Computed values

Formula	Symmetry	Case	Functional	Remark	Epl of the lowest plasmon mode (best-conducting or average polarization) [eV]
tantalum ditelluride	No. 194	wavelength: 633, thickness: 10	r2SCAN, for the best-conducting or the mean polarisation	above a zero of ε1 at 0.81 eV that is too damped to count	19.47
TbScAgGa3	No. 156	-	r2SCAN, for the best-conducting or the mean polarisation	above a zero of ε1 at 0.48 eV that is too damped to count	13.67
DyZn5	No. 191	-	r2SCAN, for the best-conducting or the mean polarisation	above a zero of ε1 at 1.12 eV that is too damped to count	11.87
YNiB4	I4/mmm	-	r2SCAN, for the best-conducting or the mean polarisation	above a zero of ε1 at 0.57 eV that is too damped to count	19.44
Ta3Te2	I4/mmm	-	r2SCAN, for the best-conducting or the mean polarisation	above a zero of ε1 at 0.98 eV that is too damped to count	20.24
Ta2NbWS8	No. 44	-	r2SCAN, for the best-conducting or the mean polarisation	-	1.05
Y3Cu2Ga7	Cmmm	-	r2SCAN, for the best-conducting or the mean polarisation	-	14.17
UHf3N4	No. 166	-	r2SCAN, for the best-conducting or the mean polarisation	above a zero of ε1 at 3.35 eV that is too damped to count	17.02
Zr4CuAl	No. 97	-	r2SCAN, for the best-conducting or the mean polarisation	above a zero of ε1 at 0.12 eV that is too damped to count	15.80
ordered ErTe0.5Se0.5	No. 166	-	r2SCAN+rVV10, for the best-conducting or the mean polarisation	above a zero of ε1 at 2.50 eV that is too damped to count	16.83
Sc2SbTe	No. 166	-	r2SCAN, for the best-conducting or the mean polarisation	above a zero of ε1 at 1.06 eV that is too damped to count	16.05
ThSi2-type yttrium disilicide	No. 141	-	r2SCAN, for the best-conducting or the mean polarisation	-	15.85
LaIr5	No. 191	-	r2SCAN, for the best-conducting or the mean polarisation	-	8.21
Y2Te	No. 139	wavelength: 633, thickness: 10	PBEsol, for the best-conducting or the mean polarisation	above a zero of ε1 at 2.67 eV that is too damped to count	14.50
tetragonal Nb5Ge3	-	-	r2SCAN, for the best-conducting or the mean polarisation	above a zero of ε1 at 0.74 eV that is too damped to count	20.13
CaPdIn	No. 62	-	r2SCAN, for the best-conducting or the mean polarisation	above a zero of ε1 at 6.26 eV that is too damped to count	10.76
beta-Nb2N	P-31m	-	r2SCAN+rVV10, for the best-conducting or the mean polarisation	above a zero of ε1 at 0.79 eV that is too damped to count	14.48
GaTa4Te4Se4	No. 216	-	r2SCAN, for the best-conducting or the mean polarisation	-	0.36
LaMn2Si2	I4/mmm	-	r2SCAN, for the best-conducting or the mean polarisation	above a zero of ε1 at 0.44 eV that is too damped to count	14.80
Ca4Cd3Pb	No. 139	-	r2SCAN, for the best-conducting or the mean polarisation	-	9.96
Zr5VSb2	I4/mcm	-	r2SCAN, for the best-conducting or the mean polarisation	above a zero of ε1 at 2.26 eV that is too damped to count	17.40
PrPd3Sb2	No. 12	-	r2SCAN, for the best-conducting or the mean polarisation	above a zero of ε1 at 1.74 eV that is too damped to count	13.98
Ta3In	No. 223	-	r2SCAN, for the best-conducting or the mean polarisation	above a zero of ε1 at 1.25 eV that is too damped to count	18.96
MgZr5N6	No. 12	-	r2SCAN+rVV10, for the best-conducting or the mean polarisation	-	2.74